First-principles data

Calculations on the titanium tantalum carbide Ti3Ta5C4 (space group P3m1) with r²SCAN yield a formation energy of -0.6 eV per atom.
With SevenNet-0 (machine-learned potential), we obtain for the yttrium scandium oxide YScO3 (space group P2/m) a formation energy of -3.5 eV per atom.